Within r2SCAN+rVV10, Bi3 In3 Y10 (P-62m) is found to have a width of the photon-energy range with indefinite permittivity of 0.00 eV, a chroma C* of 4, a color coordinate L* of 74, a red–green coordinate a* of 1, a yellowness (b*) of 4 and a lowest principal plasma energy of 1.16 eV.
MnTa2O6 (P42/mnm) was studied in r²SCAN, where its phonon MFP at 50% of cumulative κ<sub>L</sub> at 300 K from the Boltzmann transport equation with r2SCAN equals 25.1 nm and its proportion of heat-carrying phonon scattering due to four-phonon interactions in an r2SCAN BTE calculation at 300 K equals 12.0 %.
Al1 Pt2 Y1 (Fm-3m) was studied in r²SCAN, where its atomic volume equals 18 Å^3/atom.
Within r²SCAN, a (111) slab of Au2 Y5 (C2/c) is found to have an E<sub>surf</sub> of 1.2 J/m^2.